First-principles data

trigonal AgCuAl (P3m1) / PBEsol (remark: without LO-TO splitting) / highest-frequency Γ mode without LO–TO splitting: 296 cm^-1
InGa5As6 (P31m) / PBEsol (remark: without LO-TO splitting) / highest-frequency Γ mode without LO–TO splitting: 268 cm^-1
orthorhombic TiMo₃CN (Imm2) / MACE-MPA-0 (machine-learned potential) (remark: without LO-TO splitting) / highest-frequency Γ mode without LO–TO splitting: 576 cm^-1
trigonal Ga₂AlPAs₂ (P3m1) / PET-OMAD-S+D3(BJ) (machine-learned potential) (remark: without LO-TO splitting) / highest-frequency Γ mode without LO–TO splitting: 434 cm^-1
rhombohedral GeBi₂S₂Te₂ (R3m) / LDA (remark: without LO-TO splitting) / highest-frequency Γ mode without LO–TO splitting: 241 cm^-1
orthorhombic Mg₄CdO₅ (Immm) / PBE (remark: without LO-TO splitting) / highest-frequency Γ mode without LO–TO splitting: 594 cm^-1
trigonal In₂GaSb₃ (P3m1) / PET-OMAD-S (machine-learned potential) (remark: without LO-TO splitting) / highest-frequency Γ mode without LO–TO splitting: 201 cm^-1
tetragonal Ni₃Cu₂Al₅ (P4/mmm) / PET-OMat-S (machine-learned potential) (remark: without LO-TO splitting) / highest-frequency Γ mode without LO–TO splitting: 352 cm^-1
orthorhombic HfWO₄ (Cmmm) / PET-OMAD-S (machine-learned potential) (remark: without LO-TO splitting) / highest-frequency Γ mode without LO–TO splitting: 721 cm^-1
orthorhombic Pt₂GeSi (Pmn2₁) / PET-MAD-S 1.6 (machine-learned potential) (remark: without LO-TO splitting) / highest-frequency Γ mode without LO–TO splitting: 372 cm^-1
rhombohedral ZnZrO₃ (R3c) / SevenNet-l3i5+D3(BJ) (machine-learned potential) (remark: without LO-TO splitting) / highest-frequency Γ mode without LO–TO splitting: 721 cm^-1
In5P2As2Sb (Imm2) / PBE (remark: without LO-TO splitting) / highest-frequency Γ mode without LO–TO splitting: 297 cm^-1
monoclinic FeNi₂ (P2/m) / PET-OMat-S (machine-learned potential) (remark: without LO-TO splitting) / highest-frequency Γ mode without LO–TO splitting: 283 cm^-1
Sc2InAl2N5 (C2/m) / PBE (remark: without LO-TO splitting) / highest-frequency Γ mode without LO–TO splitting: 651 cm^-1
Ti4NbRu5 (P4/m) / PBEsol (remark: without LO-TO splitting) / highest-frequency Γ mode without LO–TO splitting: 317 cm^-1
FeCo4 (Immm) / MEAM (force field) (remark: without LO-TO splitting) / highest-frequency Γ mode without LO–TO splitting: 277 cm^-1
monoclinic Pb₅S₄Se (C2/m) / PBE (remark: without LO-TO splitting) / highest-frequency Γ mode without LO–TO splitting: 208 cm^-1
monoclinic Fe₂CoNi (Cm) / EAM (force field) (remark: without LO-TO splitting) / highest-frequency Γ mode without LO–TO splitting: 295 cm^-1
orthorhombic HfPtSi₂ (Pmn2₁) / MACE-MPA-0 (machine-learned potential) (remark: without LO-TO splitting) / highest-frequency Γ mode without LO–TO splitting: 295 cm^-1
orthorhombic TaNbAsP (Imm2) / PET-OMat-S (machine-learned potential) (remark: without LO-TO splitting) / highest-frequency Γ mode without LO–TO splitting: 367 cm^-1
orthorhombic Zn₂SeTe (Pmn2₁) / PBEsol (remark: without LO-TO splitting) / highest-frequency Γ mode without LO–TO splitting: 213 cm^-1
orthorhombic TiWO₅ (Pmn2₁) / PBEsol (remark: without LO-TO splitting) / highest-frequency Γ mode without LO–TO splitting: 978 cm^-1
orthorhombic CrNb₂CN₂ (Immm) / SevenNet-l3i5 (machine-learned potential) (remark: without LO-TO splitting) / highest-frequency Γ mode without LO–TO splitting: 606 cm^-1
tetragonal RhCoAl₂ (P4/mmm) / PBE (remark: without LO-TO splitting) / highest-frequency Γ mode without LO–TO splitting: 410 cm^-1